Q: What does GGA-PBEsol give for the band of the In-O stretch of O bonded to In and Mo (one mode per cell) at the reacting site after the step MoO2Cl2 → MoO2Cl* + Cl* on bare InP(110) (1.5 nm² cell) (remark: the product may have lower forms)?
A: The average length of the stretching bonds is 2.418 Å.

Task: estimate the rev-vdW-DF2 result for the band of the O-H stretch of OH bonded to Si (one mode per cell) at the reacting site after the step Al-O-H* + HfCl4 → Al-O-HfCl3* + HCl (earlier: AlMe3 monomer binds at O-H and loses Me as CH4, then H2O replaces the grafted group's Me with OH, releasing CH4 (twice)) on low-cristobalite SiO2(101) (single-silanol coverage: 4.9 nm⁻²) (lateral cell size 1.6 nm²) (remark: the product may have lower forms).
Answer: average length of the stretching bonds 0.973 Å

Task: estimate the rev-vdW-DF2 result for the band of the Cu-O stretch of O bonded to Cu and Mo (one mode per cell) at the reacting site after the step MoO2Cl2 → MoO2Cl* + Cl* on pristine Cu(100) slab (lateral cell size 1.0 nm²) (remark: the product may have lower forms).
Answer: average length of the stretching bonds 2.041 Å

Q: What does r2SCAN+rVV10 give for the band of the W-C stretch of C bonded to O, two Ru and W (mixed with the W-C stretch of C bonded to O and W; one mode per cell) at the reacting site after the step W(CO)5* → W(CO)4* + CO* (earlier: W(CO)6 dissociates at its bond to CO) on bare Ru(0001) (1.0 nm² cell) (remark: the product may have lower forms)?
A: The average length of the stretching bonds is 2.057 Å, the Cartesian interatomic force constant along the bond is 9.4 eV/Å² and the proportion of the band due to the named motion is 29 %.

Task: estimate the r2SCAN+rVV10 result for the band of the O-H stretch of OH bonded to two Hf (the higher in wavenumber of 2 such; one mode per cell) at the reacting site before the step O-H* + O-HfCl3* → (O)2HfCl2* + HCl (earlier: HfCl4 binds at O-H and loses Cl as HCl) on amorphous HfO2 surface with 6.7 OH groups per nm² (lateral cell size 1.2 nm²) (remark: one small patch, and a learned potential made the glass).
Answer: average length of the stretching bonds 0.962 Å and Cartesian interatomic force constant along the bond 49.5 eV/Å²

Q: What does rev-vdW-DF2 give for the band of the antisymmetric C-H stretch of CH3 bonded to N (the lower in wavenumber of 2 such; 4 modes per cell) at the reacting site before the step N-Hf(NH2)(NMe2)2* + NH3 → N-Hf(NH2)2(NMe2)* + HNMe2 (earlier: Hf(NMe2)4 binds at N-H and loses NMe2 as HNMe2, then NH3 replaces the grafted group's NMe2 with NH2, releasing HNMe2) on β-Si3N4(0001) with 6.0 NH2 and 6.0 NH per nm² (1.5 nm² cell)?
A: The average length of the stretching bonds is 1.113 Å.

Q: What does r2SCAN+rVV10 give for the band of the symmetric Ge-B stretch of BH2 bonded to two Ge (one mode per cell) at the reacting site after the step B2H6(g) → BH3* + BH3(g) (at two bonded surface atoms (bare Ge and bare Ge)) on otherwise H-covered Si(110) (1.3 nm² cell) (remark: the product may have lower forms)?
A: The average length of the stretching bonds is 2.187 Å and the Cartesian interatomic force constant along the bond is 4.9 eV/Å².

Q: What does GGA-PBEsol give for the band of the O-H stretch of OH bonded to two Al (2 modes per cell) at the reacting site after the step O-H* + O-SiMe2(NMe2)* → (O)2SiMe2* + HNMe2 (earlier: SiMe2(NMe2)2 binds at O-H and loses NMe2 as HNMe2) on hydroxylated α-Al2O3(0001) (15.3 bridging OH/nm²) (lateral cell size 1.4 nm²) (remark: the product may have lower forms)?
A: The average length of the stretching bonds is 0.968 Å.

Task: estimate the r2SCAN+rVV10 result for the band of the antisymmetric Mo-O stretch of O bonded to Mo (mixed with the bend of NH bonded to three Al; one mode per cell) at the reacting site after the step O-H* + MoO2Cl2 → O-MoO2Cl* + HCl on AlN(10-10), with one OH on each top Al and one H on each top N (0.9 nm² cell) (remark: the product may have lower forms).
Answer: average length of the stretching bonds 1.700 Å, Cartesian interatomic force constant along the bond 45.8 eV/Å² and proportion of the band due to the named motion 56 %

Task: estimate the GGA-PBEsol result for the band of the O-H stretch of weakly hydrogen-bonded OH bonded to Ga and In (one mode per cell) at the reacting site before the step O-Si(SiCl3)Cl2* + H2O → O-Si(SiCl3)Cl(OH)* + HCl (earlier: Si2Cl6 binds at O-H and loses Cl as HCl; SiCl3 = trichlorosilyl) on amorphous InGaZnO4 surface with 6.9 OH groups per nm² (lateral cell size 1.2 nm²) (remark: one small patch, and a learned potential made the glass).
Answer: average length of the stretching bonds 0.982 Å

Task: estimate the GGA-PBEsol result for the band of the symmetric C-H stretch of CH3 bonded to Si (3 modes per cell) at the reacting site after the step SiHMe3 → SiMe3* + H* on pristine Ir(111) slab (lateral cell size 1.0 nm²) (remark: the product may have lower forms).
Answer: average length of the stretching bonds 1.107 Å